Task: estimate the LDA result for CuAgHgSiS$_4$ (I$\bar{4}$).
Answer: excess enthalpy over a mechanical mixture of I$\bar{4}$2m Ag$_2$HgSiS$_4$ and I$\bar{4}$2m Cu$_2$HgSiS$_4$ -0.284 meV per atom